First-principles data

r2SCAN+rVV10 predicts that tetragonal barium silver indium antimonide Ba<sub>2</sub>Ag<sub>3</sub>InSb<sub>4</sub> (P-4m2) has a unscreened plasma energy of free electrons of 4.48 eV, a least unscreened plasma energy over polarisations of 0.43 eV, a lowest plasmon of 11.02 eV, a sunlight absorbed by an opaque piece of 49 %, a daylight through a 10 nm film of 29 % and a width of hyperbolic range of 0.72 eV.
r²SCAN gives trigonal neptunium americium oxide Np<sub>2</sub>AmO<sub>6</sub> (P-3m1) a nearest neighbours (Np–O) of 2.24 Å and a nearest neighbours (Am–O) of 2.37 Å.